NdMg2Ag (3 1 0) surface [Fm-3m, cubic] by DFT-r2SCAN => surface energy σ 0.92 J/m²
Ta2WB2 (2 0 1) surface [P4/mbm, tetragonal] by DFT-r2SCAN => surface energy σ 3.39 J/m²
Pb2CrO5 [C2/m], (11-1) surface, no spin by DFT-r2SCAN => surface energy σ 0.32 J/m²
In2SeS (0001) surface [P3m1, trigonal] by r2SCAN+rVV10 => surface energy σ 0.08 J/m²